First-principles data

When a neutral Cu vacancy in Ir2CuZn [P4mm] (32-atom cell, from the pure elements) is calculated with DFT (r2SCAN), the defect formation energy is 1.08 eV. We ran DFT-LDA on a neutral magnesium antisite on the palladium site (site 1 of 3) in Mg₂Pd₃Sn₂ [R3m] (relative to the pure elements, supercell of 28 atoms) (remark: doubtful: it includes the strain energy of another functional's geometry) and found that its defect formation energy is 1.76 eV.